PBEsol gives Br-site Te in Ac2BrH2P [P-3m1] (1 in 4) a calculated largest energy gap near the Fermi level of 1.377 eV and a calculated ε(lowest unoccupied) − ε(highest occupied) of 0.000 eV.
r2SCAN predicts that a neutral Ga vacancy in RbGaP [C2/m] (36-atom cell) has a mean outward NN displacement Δr around the defect of 0.279 angstrom and a maximum host-atom displacement Δr_max of 0.608 angstrom.
SOGGA predicts that AuCuSr2 (010) [P21/m] (8.9 Å film) (remark: doubtful: it includes the strain energy of another functional's geometry) has a surface energy per unit area of 0.70 J m-2.
PBEsol predicts that Fe4GaVW2 [Pmmm] has a total magnetic moment per atom of 0.42 μ_B/atom.
PBEsol gives I5In2Tl3 (100) [C2/m] (14.0 Å film) (remark: doubtful: the cells may differ in a second way, such as a distortion that only some of them made, so their differences needn't come from the stated change) a surface energy per unit area of 0.12 J m-2.
optPBE-vdW gives Mg2N3Ta (010) [C2/m] (9.2 Å film) a surface energy per unit area of 3.09 J m-2.
PBEsol gives Bi3Ca5 [P63/mcm] a DOS near EF (about ±0.4 eV) of 0.324 states/eV per atom.
optPBE-vdW gives AgScSe2 (010) [P212121] (9.8 Å film) an E_vac − E_CBM of 4.64 eV.
MGGAC predicts that C substituting for As in BaPdAsO5 [C2/c] (1 in 4) (remark: doubtful: the moment doesn't fit the electron count, so bands are partly filled on this k-mesh) has a M_tot per cell of 1.664 μ_B and a maximum spin magnetic moment on a single atom of 0.445 μ_B.
r2SCAN+rVV10 gives a neutral Pd-on-Pt antisite (site 2 of 2) in Ba8Pt3Pd2 [C2/m] (26-atom cell) a DOS near EF (about ±0.4 eV) of 0.503 states/eV per atom.
HSE06 gives In-site Pb in AgCd2InS4 [I-42m] (1 in 5) (remark: doubtful: it includes the strain energy of another functional's geometry) a ΔE_sub of 1.79 eV.
MS-PBEl gives Nb6GaGe [Pm-3] a V/N of 17.0 A^3/atom.
PBEsol gives Ag7Au2Ga2 (110) [C2/m] (13.9 Å film) a DOS near EF (about ±0.2 eV) of 0.334 states/eV per atom.
PBEsol gives a neutral N interstitial in HfIr9Sc2 [P4/mmm] (24-atom cell) a DOS near EF (about ±0.4 eV) of 0.695 states/eV per atom.
r2SCAN predicts that B1 NpTe (110) (10.8 Å film) has a DOS near EF (about ±0.2 eV) of 0.743 states/eV per atom and a maximum spin magnetic moment on a single atom of 4.321 μ_B.
optPBE-vdW gives Ag3MgZn3 (0001) [P63/m] (9.0 Å film) (remark: doubtful: it includes the strain energy of another functional's geometry) a surface energy per unit area of 0.79 J m-2.
r2SCAN gives a slab cut parallel to the (110) plane of Sn (about 8 Å thick, with Si for the outermost Sn) an electron work function of 4.06 eV.
PBEsol gives a slab cut parallel to the (100) plane of CrP2 (about 7 Å thick, with Mo for the outermost Cr) a DOS near EF (about ±0.2 eV) of 0.522 states/eV per atom.
LDA predicts that Au4Si [C2221] has a DOS near EF (about ±0.2 eV) of 0.107 states/eV per atom.
PBEsol predicts that a neutral Ru-on-Nb antisite in MnNbRu2 [P4/mmm] (32-atom cell) (remark: doubtful) has a DOS near EF (about ±0.4 eV) of 0.801 states/eV per atom, a degree of spin polarisation around EF of 19.87 %, a M_tot per cell of 27.95 μ_B and a maximum spin magnetic moment on a single atom of 3.283 μ_B.
PBEsol+DMFT predicts that Fe-site Sb in CuAl2-type BFe2 (1 in 16) has a largest persistent d-electron local moment in the paramagnet of 1.328 μ_B and a max. d-shell μ_inst of 2.142 μ_B.
HSE06 gives Cu2Ga2Se3Te [C2] a calculated largest energy gap near the Fermi level of 1.344 eV and a calculated ε(lowest unoccupied) − ε(highest occupied) of 1.344 eV.
N12 predicts that Al5Hg2In3Sb8Te2 [Pm] has an enthalpy of formation of -0.04 eV per atom.
PET-OMAD-S (machine-learned potential) predicts that Ag4Ca5Pd [P4/mmm] (remark: without LO-TO splitting) has a highest optical phonon frequency at Γ of 218 cm⁻¹.
HSE06+D3 predicts that a sheet of Pd2S3 [Pmmn] (1 layer) has an average nearest-neighbor distance of 2.229 angstrom, a vertical distance between the top and bottom atoms of 3.546 angstrom, a lattice parameter a of 5.716 angstrom and a b of 5.810 angstrom.
r2SCAN gives N6Nb4TaZr [P3m1] a DOS near EF (about ±0.4 eV) of 0.236 states/eV per atom.
v2-sregTM predicts that a neutral Hg vacancy in Ba2HgPSb [P-1] (30-atom cell) has a calculated largest energy gap near the Fermi level of 0.577 eV and a calculated ε(lowest unoccupied) − ε(highest occupied) of 0.577 eV.
HSE06+D3(BJ) gives a neutral Ta vacancy (next to 4 S and 2 Se) in MoS6Se2Ta3 [Imm2] (24-atom cell) a DOS near EF (about ±0.4 eV) of 0.422 states/eV per atom.
r2SCAN predicts that the (100) surface of CrCo5 [C2/m] (7.3 Å film) has a total magnetic moment per atom of 1.57 μ_B/atom.
r2SCAN predicts that Sb4Te3 (11-20) [R-3m] (4.3 Å film) has a surface energy per unit area of 0.29 J m-2.
optB88-vdW gives As2Ta (100) [I4/mmm] (10.2 Å film) a DOS near EF (about ±0.2 eV) of 0.733 states/eV per atom.
r2SCAN+rVV10 gives Ge-site Si (site 4 of 4) in GaGe5Mn6Zr [P-6m2] (1 in 15) a DOS near EF (about ±0.4 eV) of 0.428 states/eV per atom, a degree of spin polarisation around EF of -11.57 %, a M_tot per cell of 38.42 μ_B and a maximum spin magnetic moment on a single atom of 2.502 μ_B.